Calculated properties

Calculations on AgCs2SbI6 (space group P4/mmm) with MACE-MPA-0 (machine-learned potential) yield a lowest ω_opt(Γ) (< 0 if imaginary) of 10.51 cm^-1. Calculations on ordered In0.5Ga0.5AlO3 (space group R3) with SevenNet-l3i5+D3(BJ) (machine-learned potential) yield a lowest ω_opt(Γ) (< 0 if imaginary) of 164.4 cm^-1. Calculations on YGa2 (space group P6/mmm) (+3% uniaxial strain along [0001]) with GGA-PBEsol yield a lowest ω_opt(Γ) (< 0 if imaginary) of 19.51 cm^-1. With GGA-PBEsol, we obtain for Al2Ru (space group I4/mmm) (at p = 15 GPa) a lowest ω_opt(Γ) (< 0 if imaginary) of 294.5 cm^-1. With PET-OMat-S (machine-learned potential), we obtain for a sheet of ordered W0.5Mo0.5S2 (uniaxial strain ε_yy = +2%, y in-plane and ⊥ shortest lattice vector) a lowest ω_opt(Γ) (< 0 if imaginary) of 139.0 cm^-1. Calculations on BeCa2F6 (space group Immm) with SevenNet-0 (machine-learned potential) yield a lowest ω_opt(Γ) (< 0 if imaginary) of -254.4 cm^-1. Calculations on ordered Sc0.125In0.875N (space group C2/m) with PET-OMat-S (machine-learned potential) yield a lowest ω_opt(Γ) (< 0 if imaginary) of 81.62 cm^-1. Calculations on ordered Hg0.5Zn0.5S (space group P3m1) (-0.5% biaxial strain parallel to (10-10)) with GGA-PBEsol yield a lowest ω_opt(Γ) (< 0 if imaginary) of 37.43 cm^-1. Calculations on AlSc3C (space group Pm-3m) (at the lattice parameters of Ti3AlC) with GGA-PBEsol yield a lowest ω_opt(Γ) (< 0 if imaginary) of 180.1 cm^-1. Calculations on MgCd2Se2Te (space group P3m1) with GGA-PBE yield a lowest ω_opt(Γ) (< 0 if imaginary) of 32.98 cm^-1. With PET-OMat-S (machine-learned potential), we obtain for ordered KCuCl1.5Br1.5 (space group Cm) a lowest ω_opt(Γ) (< 0 if imaginary) of -61.02 cm^-1. Calculations on TaNbO5 (space group I4mm) with GGA-PBEsol yield a lowest ω_opt(Γ) (< 0 if imaginary) of -176.3 cm^-1. With GGA-PBEsol, we obtain for Li2VNbO6 (space group R-3) (on the lattice of Li2TaNbO6) (remark: doubtful: a control may not isolate what it is meant to, or may not be quite as described) a lowest ω_opt(Γ) (< 0 if imaginary) of -336.0 cm^-1. With PET-OMAD-S (machine-learned potential), we obtain for K5SeCl3 (space group P-62m) a lowest ω_opt(Γ) (< 0 if imaginary) of -131.2 cm^-1. With GGA-PBEsol, we obtain for α-WO3 (space group P4/nmm) (+2.25% [001] uniaxial strain, lateral dimensions fixed) a lowest ω_opt(Γ) (< 0 if imaginary) of -134.0 cm^-1. With rigid-ion Morse (force field), we obtain for ordered Ba0.5Sr0.5TiO3 (space group P4mm) (+2.4% uniaxial strain parallel to [100]) a lowest ω_opt(Γ) (< 0 if imaginary) of 113.9 cm^-1. Calculations on NiAs-type MoN (-1.5% uniaxial strain parallel to [1-100]) with PET-OMAD-S (machine-learned potential) yield a lowest ω_opt(Γ) (< 0 if imaginary) of 175.3 cm^-1. With DFT-LDA, we obtain for Mg2AsI (space group R3m) (-1.5% biaxial strain parallel to (0001)) a lowest ω_opt(Γ) (< 0 if imaginary) of 35.51 cm^-1. With SevenNet-0 (machine-learned potential), we obtain for LaAuSi (space group I41md) a lowest ω_opt(Γ) (< 0 if imaginary) of 48.82 cm^-1. With PET-OMat-S (machine-learned potential), we obtain for SnSi6C7 (space group R3m) a lowest ω_opt(Γ) (< 0 if imaginary) of 76.24 cm^-1. Calculations on ordered Mg0.75Zn0.25O (space group Pm-3m) with r²SCAN (remark: doubtful) yield a lowest ω_opt(Γ) (< 0 if imaginary) of 196.5 cm^-1. Calculations on WC-type NbN (space group P-6m2) (+2.25% biaxial strain in the (0001) plane) with DFT-LDA yield a lowest ω_opt(Γ) (< 0 if imaginary) of 512.6 cm^-1. With GGA-PBE, we obtain for ordered ZnS0.5Se0.5 (space group P-4m2) (+1% biaxial strain parallel to (001)) a lowest ω_opt(Γ) (< 0 if imaginary) of 82.46 cm^-1, an ε_∞ (isotropic average) of 6.634 and an isotropically averaged refractive index n(λ → ∞) of 2.576. Calculations on ordered Sn0.5Ge0.5O2 (space group Cmmm) (-0.8% uniaxial strain parallel to [100]) with PET-MAD-S 1.6+D3(BJ) (machine-learned potential) yield a lowest ω_opt(Γ) (< 0 if imaginary) of 129.3 cm^-1. Calculations on AlN (+2% uniaxial strain parallel to [11-20]) with DFT-LDA yield a lowest ω_opt(Γ) (< 0 if imaginary) of 238.4 cm^-1. Calculations on cubic perovskite TlGeI3 with DFT-LDA yield a lowest ω_opt(Γ) (< 0 if imaginary) of -34.18 cm^-1. Calculations on a sheet of MoS2 (uniaxial Δa/a_0 = +1%, with a the shortest lattice vector) with PET-OMAD-S (machine-learned potential) yield a lowest ω_opt(Γ) (< 0 if imaginary) of 260.7 cm^-1. With GGA-PBE, we obtain for Cd3SSeTe (space group P3m1) a lowest ω_opt(Γ) (< 0 if imaginary) of 29.99 cm^-1. With GGA-PBEsol, we obtain for AlSc2N3 (space group Immm) (remark: doubtful) a lowest ω_opt(Γ) (< 0 if imaginary) of 148.4 cm^-1. Calculations on GaAlNP (space group P3m1) with GGA-PBEsol yield a lowest ω_opt(Γ) (< 0 if imaginary) of 69.71 cm^-1. With GGA-PBEsol, we obtain for ZnSiN2 (space group R3m) (+1.2% biaxial strain parallel to (0001)) a lowest ω_opt(Γ) (< 0 if imaginary) of 165.1 cm^-1. Calculations on Ti2Al3N3O4 (space group I-4m2) with SevenNet-l3i5 (machine-learned potential) yield a lowest ω_opt(Γ) (< 0 if imaginary) of -311.6 cm^-1.